Computed values

1. Zr6CoAl2 (space group P-62m), elements: Al and Co: r²SCAN energy cost of the most favourable interchange of one aluminum atom and one cobalt atom 1.45 eV